When Ge at the Σ13 (31-40)[0001] symmetric tilt grain boundary in hcp Ru (one solute atom per 0.83 nm²) is calculated with DFT (PBEsol) (remark: the same calculation in r2SCAN missed its lab check), the segregation energy from a substitutional site in bulk Ru (negative if bound) (most stable site) is -1.32 eV.